HSE03 predicts that Mg2ZnO3 [P-3m1] (+3% biaxial strain in the (0001) plane, other dimensions held) has a calculated bandgap of 4.23 eV.

DFT-LDA gives GeSiCSn [No. 156] ([0001] axis strained uniaxially by +1.2%) a calculated bandgap of 0.00 eV.